Crystal & Symmetry & Case & Functional & Result \\
\hline
C1 N2 Nb1 Zr2 & P-3m1 & at the lattice parameters of Zr$_{2}$VCN$_{2}$ & PBE & ⟨d$_{NN}$⟩ 2.232 Å; mean bond length between the Nb site and its 6 nearest neighbours 2.198 Å \\
GeSe2 & - & sheet, on the lattice of HfSe2 & PBEsol & ⟨d$_{NN}$⟩ 2.597 Å; out-of-plane distance between the outermost atoms 2.932 Å; mean bond length between the Ge site and its 6 nearest neighbours 2.597 Å \\